Calculated properties

## Mn$_{5}$Si$_{3}$O$_{12}$ (I4$_{1}$/acd)
r2SCAN+U results
net magnetization: 1.1 Bohr magnetons per atom

## NaTi$_{7}$V$_{7}$O$_{24}$(SO$_{4}$) (P1)
r2SCAN+U results
remark: the magnetic order is undecided
net magnetization: 0.2 Bohr magnetons per atom

## Y$_{12}$Si$_{24}$N$_{43}$ (Cmm2)
r2SCAN results
remark: the magnetic order is undecided
net magnetization: 0.0 Bohr magnetons per atom

## Nb$_{2}$Sn$_{2}$C (R$\bar{3}$m)
r2SCAN+rVV10 results
net magnetization: 0.0 Bohr magnetons per atom

## ordered Zr$_{0.25}$Ti$_{0.75}$O$_{2}$ (C2/c)
r2SCAN results
net magnetization: 0.0 Bohr magnetons per atom

## ordered CoSe$_{0.5}$S$_{1.5}$ (P2$_{1}$)
r2SCAN results
net magnetization: 0.3 Bohr magnetons per atom

## PbSnP$_{2}$S$_{6}$ (P2$_{1}$)
r2SCAN results
net magnetization: 0.0 Bohr magnetons per atom

## Y$_{4}$RhSe$_{3}$ (Cmmm)
r2SCAN results
net magnetization: 0.0 Bohr magnetons per atom

## Na$_{2}$CaPt$_{2}$ (I4/mmm)
r2SCAN results
net magnetization: 0.0 Bohr magnetons per atom

## Ba4MgAu5 (P21/m)
r2SCAN results
net magnetization: 0.0 Bohr magnetons per atom

## ScGaHfSe4 (P21/m)
r2SCAN+rVV10 results
net magnetization: 0.0 Bohr magnetons per atom

## K$_{3}$ScF$_{6}$ (Ia$\bar{3}$)
r2SCAN+rVV10 results
net magnetization: 0.0 Bohr magnetons per atom

## Hg$_{5}$In$_{2}$S$_{8}$ (I$\bar{4}$m2)
r2SCAN+rVV10 results
net magnetization: 0.0 Bohr magnetons per atom

## VNi3 (Cmcm)
r2SCAN results
net magnetization: 0.0 Bohr magnetons per atom

## MgV$_{2}$O$_{6}$·2H$_{2}$O (C2/m)
r2SCAN+rVV10 results
net magnetization: 0.0 Bohr magnetons per atom

## Sb2O5 (Pnma)
r2SCAN results
net magnetization: 0.0 Bohr magnetons per atom